Simulation summary

At the hybrid DFT (HSE06) level, a molybdenum substitutional on tungsten (MoW) in Nb2WTiSi4 (Pmm2) (sublattice concentration 1/4) shows a substitution energy of -0.42 eV.
At the PET-MAD-S 1.6 (machine-learned potential) level, Se substituting for N in delta′-NbN (P63/mmc) (1 in 18) shows a substitution energy of 5.11 eV.